Q: What does HSE06-D3(BJ)//r2SCAN+rVV10 give for the reaction Ga* + 3 F* + 3 HCOOH(g) → Ga vacancy + Ga(HCOO)3(g) + 3 HF(g) at a top Ga atom (originally bonded to 5 F) on fivefold-coordinated site on GaF3(01-12) (lateral cell area of 2.01 nm²) (remark: r2SCAN+rVV10 missed its lab check on which materials etch)?
A: The overall ΔE per removed atom is 3.64 eV.

Task: estimate the DFT-LDA result for Sc-substituted rutile TiO2 (16-f.u. supercell, 2 Sc_Ti, 1 oxygen vacancy) (configuration: lowest energy found, geometry: stress-free, space group: P1, axes: ideal rutile with a ≤ b, single domain, 0 K, fixed strain) (remark: the same calculation in r2SCAN+rVV10 missed its lab check; the rutile cell can't hold a distortion that may lower it; a very soft mode makes the permittivity uncertain along one axis; the cell is polar, so this may be a frozen ferroelectric's response; undoped rutile TiO2 comes out much too soft).
Answer: avg. static dielectric constant κ 188, εa(0) 70.1, zero-frequency dielectric constant for E ∥ b 70.6 and static εr along c 423

Q: What does HSE06 hybrid DFT give for MgIr3Si7 (magnesium iridium silicide) [R-3c, No. 167] (r²SCAN geometry)?
A: The ballistic conductance per unit area across the (0001) plane is 0.265 ×10¹⁵ S/m², the ballistic conductance per unit area across the (10-10) plane is 0.282 ×10¹⁵ S/m², the ballistic conductance per unit area across the (11-20) plane is 0.282 ×10¹⁵ S/m² and the ballistic conductance per unit area across the (10-11) plane is 0.286 ×10¹⁵ S/m².

Q: What does harmonic transition-state theory on rev-vdW-DF2 give for the reaction Ru(PhEt)(chd)* → Ru(cyclo[C(CHCH3)CHCHCHCHCH])(chd)* + H* on Ru(0001) precovered with 1.3 PhEt per nm² (1.59 nm² cell, PhEt: ethylbenzene, chd: 1,3-cyclohexadiene) (remark: this method missed its lab check on clean surfaces' barriers; may be too fast, as any rise to the separated fragments isn't counted)?
A: The lg(k_fwd/s⁻¹) at 200 °C is 10.5, the lg(k_fwd/s⁻¹) at 300 °C is 10.9 and the lg(k_fwd/s⁻¹) at 400 °C is 11.3.

Q: What does HSE06 hybrid DFT give for a tungsten interstitial defect (W_i) in Ta3N5 (tantalum nitride) [Cmcm, No. 63] (remark: a lower state may be missing; spin-orbit coupling matters here, and is left out; less sure for a partly filled d or f shell; this method missed its lab check)?
A: The ε(+4/+2) − Ev is 1.54 eV and the Ec − ε(+4/+2) is 0.73 eV.

Q: What does r2SCAN meta-GGA give for interfacial Al at coincident Cu(001)/TiN(001) (one solute per 0.83 nm² of interface, lattice-matched at 13:9 surface cells with a 33.7° twist, mismatch strain of 1.5% and 1.5% taken up by TiN) (remark: not checked against measurements; an idealized interface, with no sites tried inside the TiN)?
A: The solute free-surface segregation energy, TiN fracture surface vs bulk Cu substitutional site (negative if favourable) is 1.69 eV.

Q: What does TASK on r2SCAN geometries give for Zn-doped GaAs (F-43m, 6.9×10²⁰ cm⁻³, 3.12% of Ga sites substituted) (neutral dopants in a periodic supercell, undoped r2SCAN lattice parameters, without SOC) (remark: not checked against measurements)?
A: The VBM shift upon doping, with host-core alignment is 0.085 eV, the VBM spectral weight is 98 %, the percentage contribution of zinc to the valence band maximum (VBM) is 1.9 %, the dopant-induced CB edge shift (host-core reference) is 0.059 eV, the spectral weight retained by the conduction band edge is 96 % and the Zn-projected weight of the conduction-band edge is 0.4 %.

Q: What does transition-state theory on CCSD(T)//PBE0-D3(BJ) give for the gas-phase reaction WF4 + SiH4 → WHF3 + SiH3F (remark: not checked against measurements; the products need a change of spin; oxidative addition wasn't searched)?
A: The log10 of the pseudo-first-order rate constant in s⁻¹ at 100 Pa of co-reactant and 200 °C is -4.3, the log10 of the pseudo-first-order rate constant in s⁻¹ at 100 Pa of co-reactant and 300 °C is -3.1 and the log10 of the pseudo-first-order rate constant in s⁻¹ at 100 Pa of co-reactant and 400 °C is -2.2.

Task: estimate the transition-state theory on PBEsol with r2SCAN+rVV10's prefactor result for an individual Co adatom on Mo(110) at +3% (tensile) in-plane biaxial strain (remark: not checked against measurements; functionals disagree on its spin).
Answer: k_hop per path along the easiest direction (T = 25 °C) 5700 s⁻¹, k_hop per path along the easiest direction (T = 100 °C) 320000 s⁻¹, k_hop per path along the easiest direction (T = 250 °C) 3.1e+07 s⁻¹ and k_hop per path along the easiest direction (T = 400 °C) 3.9e+08 s⁻¹

Q: What does r2SCAN molecular dynamics give for one impact of a neutral 15 eV Ar atom on Si(100)-(2×1):Cl with one Cl per dimer Si atom (incident along the normal, aimed at a point 0.1 Å from the middle of the widest gap between the top atoms, on a line that passes 1.90 Å from Si 1.2 Å below the top and 0.15 Å from Si 2.5 Å below the top, slab at 0 K, depths below the host's highest atom, negative above it) (remark: the total energy wasn't well conserved; one trajectory, not a mean)?
A: The projectile's kinetic energy 1.3 fs into the simulation is 15.03 eV, the projectile's kinetic energy 8.9 fs into the simulation is 15.00 eV, the projectile's kinetic energy 16.6 fs into the simulation is 14.70 eV, the projectile's kinetic energy 24.4 fs into the simulation is 14.01 eV, the projectile's kinetic energy 32.3 fs into the simulation is 13.49 eV and the projectile's kinetic energy 40.4 fs into the simulation is 13.68 eV.

Task: estimate the r2SCAN meta-GGA result for Si substituting for Al at the (211) twin boundary in θ-CuAl2 (most stable site, one solute atom per 0.74 nm²).
Answer: d_min(Si-Cu) at the Si solute 2.40 Å, d_min(Si-Al) at the Si solute 2.63 Å, q_Bader of the Si solute -1.14 e and V_Voronoi of the Si solute 14.8 Å^3

Q: What does GGA-PBEsol give for diffusion of the W self-interstitial along the coincidence interface of tetragonal WSi2(110) with N-terminated TiN(111) (near-coincidence 4:9 cell, rotated through 0.2°, TiN layer under 1.2% and 0.4% in-plane strain) (remark: the same calculation in r2SCAN missed its lab check; an idealized interface)?
A: The E_segr vs the same defect in bulk WSi2 (<0 = bound) is -9.09 eV.

Q: What does r2SCAN + T-matrix and Boltzmann transport give for a substitutional oxygen impurity (O_C) in diamond (C) (q = -1, S = 1/2, n_def = 1 × 10²⁰ cm⁻³, no scattering by free electrons or holes) (remark: this method missed its lab check on dopants that give free carriers; leaves out scattering by the defect's spin or reorientation; rough, as its spin state depends on the k-points)?
A: The κL (300 K, defect mass perturbation only) is 1990 W m⁻¹ K⁻¹ and the lattice thermal conductivity κL at room temperature including only the force-constant perturbation of the defect is 727 W m⁻¹ K⁻¹.

Q: What does rev-vdW-DF2//r2SCAN+rVV10 give for the reaction [S]* + Ta(NMe2)5 → NMe2* + [S]Ta(NMe2)4* (Ta(NMe2)5 = pentakis(dimethylamido)tantalum) at a full inhibitor layer of butanethiol (bound by BuSH → C4H9* + S* + ½ H2; 2.7 per nm²), less one molecule per cell, on W(110) (clean surface) (lateral cell area: 1.48 nm²) (remark: not checked against measurements)?
A: The ΔE, separated reactants → adsorbed products is -0.07 eV.

Task: estimate the r2SCAN meta-GGA result for an O atom (bonded to 2 In and 1 Ga at 1.78 to 2.14 Å) in amorphous In-Ga oxide (In:Ga = 3:1) (defect-free, quenched sample 3) (remark: such values missed their lab check; a learned potential made the glass).
Answer: ¹⁷O quadrupolar coupling constant C_Q 4.57 MHz and electric-field-gradient (EFG) asymmetry η 0.74

Task: estimate the one-shot HSE06 on r2SCAN+rVV10 orbitals and geometries result for a free-standing (101) slab of tetragonal (P42/nmc) HfO2 with 2 cation layers (indices in the a, b, c = 3.6, 3.6, 5.2 Å setting, adsorbate-free) (remark: not checked against measurements; the k-mesh can miss a band edge).
Answer: IP (average of both sides) 7.91 eV, Eea averaged over the two sides 1.67 eV and theoretical band gap (counting any surface states) 6.2 eV

Task: estimate the DFT-LDA result for polar orthorhombic ZrO2 with Ge substituting for 6.25% of the cations (zero external stress, single Zr30Ge2O64 SQS cell, concerted ferroelectric switching via tetragonal geometry) (remark: the same calculation in r2SCAN+rVV10 missed its lab check; real films switch at far lower fields).
Answer: theoretical intrinsic coercivity from the steepest slope of the polarization-reversal path, forward 12.8 MV/cm and Ec,int from the path's maximum slope, backward direction 11.1 MV/cm

Q: What does scalar-relativistic CCSD(T) give for an isolated pair of neutral Zn and La atoms (lowest electronic state found, relative to the separate atoms) (remark: not checked against measurements)?
A: The interatomic potential energy U(r) at r = 1.5 Å is 23.71 eV, the interatomic potential energy U(r) at r = 1.6 Å is 16.49 eV, the interatomic potential energy U(r) at r = 1.8 Å is 8.238 eV, the interatomic potential energy U(r) at r = 2.4 Å is 0.718 eV and the interatomic potential energy U(r) at r = 2.6 Å is 0.178 eV.

Task: estimate the DD-PBE0 result for N on O's site in amorphous In-Ga oxide (In:Ga = 1:1) (mean over sites) (remark: a learned potential made the glass; not checked against measurements, and a related check on crystals missed).
Answer: Ec − ε(+1/−1) 1.13 eV and ε(+1/−1) − Ev 2.46 eV

Task: estimate the transition-state theory on r2SCAN+rVV10 result for the reaction Si-N + NH3 → Si-NH2 + H-N of one molecule with one Si-N bond in Hf2Si2O5N2 (amorphous) (one representative 1.69 Å bond, attacked Si coordinated by 2 O and 2 N, leaving N by 3 Si at 120° and 151° to that bond) (remark: not checked against measurements; a learned potential made the glass; other bonds change too; the search is unsure in glasses with a metal; includes the molecule's move from another atom, where it may react more easily; the attacked bond doesn't fully break; no tunnelling or back reaction).
Answer: log₁₀ of the elementary-step rate constant in s⁻¹ once the molecule has reached the bond, at 400 °C -16.0 and log₁₀ of the elementary-step rate constant in s⁻¹ once the molecule has reached the bond, at 900 °C -4.0

Task: estimate the r2SCAN+rVV10 result for single Pb atom on freestanding 1H-WSe2 monolayer with one Se vacancy in the top Se layer (adsorbed from above).
Answer: QB(Pb) 0.43 e, Hirshfeld magnetic moment of Pb 0.30 Bohr magnetons, total spin magnetic moment 2 Bohr magnetons and shortest Pb-W distance 3.05 Å

Q: What does harmonic transition-state theory on rev-vdW-DF2 give for CHCCH dissociation into CHC and CH on the Si-terminated (011) surface of PtSi (lattice axes b < a < c) (remark: this method missed its lab check on barriers; the surface itself rearranges)?
A: The log10 of the reverse reaction rate per site in s⁻¹ at unit coverages and 300 °C is 1.8.

Task: estimate the transition-state theory on HSE06-D3(BJ)//r2SCAN+rVV10 result for the reaction O-InMe2* + O3 → O-InMe(CH2-OOOH)* (oxidant's insertion; following O-H* + InMe3 → O-InMe2* + CH4; the grafted In is bonded to one O and one OH of the surface) on hydroxylated α-cristobalite SiO2(101) with 4.9 single silanols per nm² (1.63 nm² slab cell) (remark: not checked against measurements; an electron probably moves on adsorption; one determinant describes ozone poorly; the surface has already gained unpaired spins).
Answer: log10 of the rate constant in s⁻¹ from the adsorbed state at 100 °C 1.5, log10 of the rate constant in s⁻¹ from the adsorbed state at 200 °C 3.9, log10 of the rate constant in s⁻¹ from the adsorbed state at 300 °C 5.5 and log10 of the rate constant in s⁻¹ from the adsorbed state at 400 °C 6.6

Task: estimate the PBE0-D3(BJ)//ωB97X-D3(BJ) result for the electron-induced dipolar dissociation of gaseous GaCl(AsH3) into Cl⁻ and Ga(AsH3)⁺ (remark: not checked against measurements).
Answer: 0 K thermochemical limit for the reaction 6.56 eV